Calculations on the reaction Si-O + H2S → Si-SH + H-O of one molecule with one Si-O bond in organosilicate glass (SiCOH) with CH3/Si = 1 (Si22C22O33H66 model) (TS structure, for one Si–O bond (1.63 Å, Si–O–Si angle 132°) chosen for a low-lying TS, with 3 O and 1 C around the attacked Si and 2 Si around the leaving O) with r²SCAN+rVV10 (remark: the glass is a bond-switching model) yield a distance from the attacked Si to the leaving O of 1.94 Å, a distance from the attacked Si to the molecule's S of 2.37 Å, a distance from the molecule's S to the transferred H of 2.20 Å and a distance from the leaving O to the transferred H of 0.98 Å. Calculations on the reaction Si-O + H2S → Si-SH + H-O of one molecule with one Si-O bond in amorphous organosilicate dielectric (SiCOH) averaging 0.33 methyl groups per silicon atom (simulated as Si30C10O55H30) (post-reaction structure for a 1.62 Å scissile bond chosen as representative, where the attacked silicon had 4 O ligands and the leaving oxygen bound 2 Si at 137° to the bond) with r²SCAN+rVV10 (remark: the glass is a bond-switching model; the attacked bond doesn't fully break) yield a distance from the attacked Si to the leaving O of 2.00 Å, a distance from the attacked Si to the molecule's S of 2.17 Å, a distance from the molecule's S to the transferred H of 3.49 Å and a distance from the leaving O to the transferred H of 1.00 Å. With r²SCAN+rVV10, we obtain for the reaction Si-O + H2S → Si-SH + H-O of one molecule with one Si-O bond in Si2N2O in non-crystalline form (product of attack on Si bonded to 1 O and 3 N at one representative 1.61 Å bond, displacing O bonded to 2 Si at 163° to that bond) (remark: a learned potential made the glass; other bonds change too) a distance from the attacked Si to the leaving O of 3.33 Å, a distance from the attacked Si to the molecule's S of 2.13 Å, a distance from the molecule's S to the transferred H of 3.70 Å and a distance from the leaving O to the transferred H of 0.97 Å. Calculations on the reaction Si-O + HBr → Si-Br + H-O of one molecule with one Si-O bond in non-crystalline silicon oxycarbide containing 9 atom % C but no H (simulation cell Si42C10O64) (before reaction, with the molecule sitting by one 1.68 Å bond chosen for a low TS, where the attacked Si has bonds to 3 O and 1 C, and the leaving O to 2 Si with a bond angle of 125°) with r²SCAN+rVV10 (remark: the glass is a bond-switching model) yield a distance from the attacked Si to the leaving O of 1.68 Å, a distance from the attacked Si to the molecule's Br of 4.96 Å, a distance from the molecule's Br to the transferred H of 1.43 Å and a distance from the leaving O to the transferred H of 3.77 Å. Calculations on the reaction Si-O + HBr → Si-Br + H-O of one molecule with one Si-O bond in fluorinated silica glass (SiOF) at 7 at.% F (simulated as Si36F8O68) (at one 1.59 Å bond picked as typical, with the attacked Si bonded to 1 F and 3 O, and the leaving O to 2 Si at an angle of 153° to the bond, in the product) with r²SCAN+rVV10 (remark: the glass is a bond-switching model; the attacked bond doesn't fully break) yield a distance from the attacked Si to the leaving O of 1.80 Å, a distance from the attacked Si to the molecule's Br of 2.26 Å, a distance from the molecule's Br to the transferred H of 3.98 Å and a distance from the leaving O to the transferred H of 0.98 Å. Calculations on the reaction Si-O + NH3 → Si-NH2 + H-O of one molecule with one Si-O bond in Zn2SiO4 in non-crystalline form (after reaction, 1.61 Å bond chosen as representative, attacked SiO_4 site, leaving O bound to 1 Si and 2 Zn at 108° and 143° to the reacting bond) with r²SCAN+rVV10 (remark: a learned potential made the glass; other bonds change too; the attacked bond doesn't fully break) yield a distance from the attacked Si to the leaving O of 1.86 Å, a distance from the attacked Si to the molecule's N of 1.86 Å, a distance from the molecule's N to the transferred H of 2.18 Å and a distance from the leaving O to the transferred H of 0.98 Å. Calculations on the reaction Si-O + H2 → Si-H + H-O of one molecule with one Si-O bond in borosilicate glass with four B to 15 Si (modelled as Si30B8O72) (at one 1.62 Å bond picked as typical, with the attacked Si bonded to 4 O, and the leaving O to 2 Si at an angle of 136° to the bond, in the product) with r²SCAN+rVV10 (remark: the glass is a bond-switching model) yield a distance from the attacked Si to the leaving O of 2.91 Å, a distance from the attacked Si to the molecule's attacking H of 1.46 Å, a distance from the molecule's attacking H to the transferred H of 3.36 Å and a distance from the leaving O to the transferred H of 0.97 Å. Calculations on the reaction Si-O + HCl → Si-Cl + H-O of one molecule with one Si-O bond in Al2SiO5 in non-crystalline form (in the reactant complex for cleavage of one typical Si–O bond (length 1.61 Å, Si–O–Si angle 144°, Si center bound to 4 O, departing O to 2 Si)) with r²SCAN+rVV10 (remark: a learned potential made the glass; other bonds change too) yield a distance from the attacked Si to the leaving O of 1.62 Å, a distance from the attacked Si to the molecule's Cl of 4.05 Å, a distance from the molecule's Cl to the transferred H of 1.60 Å and a distance from the leaving O to the transferred H of 5.07 Å.